DFT results

clean C54-TiSi2(001), Cl atom (bonded to Ti of the surface) of reacted SiHCl3 (split into Cl2HSi (on Si and Ti) and Cl (on Ti)), adsorbed at a surface density of 0.64 × 10¹⁴ per cm² / r²SCAN+rVV10 (remark: the thin slab distorts; the surface is metastable, as it has a lower form; other products may be lower) / bond length Cl-Ti (to the surface): 2.29 Å / height above the adsorbate-free surface's top heavy atom: 2.4 Å
O/TiN(111) (1 ML in bulk-continuation N sites, 1/3 of the O present as OH), Cl atom (bonded to Ti of the surface) of reacted ClF3 (split into Cl (on Ti), 2 × F (on Ti) and HF (with H from the slab, with no bond to the surface)), adsorbed at a surface density of 1.08 × 10¹⁴ per cm² / r²SCAN+rVV10 (remark: an idealized termination; other products may be lower) / bond length Cl-Ti (to the surface): 2.24 Å / height above the adsorbate-free surface's top heavy atom: 2.5 Å
amorphous HfO2 with 6.7 OH per nm², Cl atom (bonded to Ti, and to Hf of the surface) of intact adsorbed TiCl4, coverage 0.84 per nm² / r²SCAN+rVV10 (remark: one small patch, and a learned potential made the glass; a bond of the surface opens) / bond length Cl-Ti: 2.49 Å / bond length Cl-Hf (to the surface): 2.65 Å / height above the adsorbate-free surface's top heavy atom: -0.7 Å
bare Ir(111) surface, Cl atom (bonded to Ti, and to Ir of the surface; one of 3 alike) of intact adsorbed TiCl4, adsorbed at a surface density of 0.98 × 10¹⁴ per cm² / r²SCAN+rVV10 / bond length Cl-Ti: 2.43 Å / bond length Cl-Ir (to the surface): 2.41 Å / height above the adsorbate-free surface's top heavy atom: 2.5 Å
bare anatase TiO2(101), Cl atom (bonded to Ti of the surface) of the adsorbed product of the step HfCl4 → HfCl3* + Cl*, coverage 0.86 per nm² / r²SCAN+rVV10 (remark: the product may have lower forms) / bond length Cl-Ti (to the surface): 2.22 Å / height above the adsorbate-free surface's top heavy atom: 1.6 Å
gaseous dichlorobis(cyclopentadienyl)titanium (TiCp2Cl2), Cl atom (bonded to Ti; one of 2 alike), isolated-molecule calculation / r²SCAN+rVV10 / bond length Cl-Ti: 2.32 Å